Task: estimate the r2SCAN+rVV10 result for monoclinic intermetallic BaAg3Bi2 (C2/m).
Answer: mean Ba Bader volume 29.5 Å3, mean Ag Bader volume 21.4 Å3 and mean Bi Bader volume 34.8 Å3

Q: What does r2SCAN+rVV10 give for Nb3SBr6Cl (P3m1)?
A: The heat of formation is -1.3 eV per atom.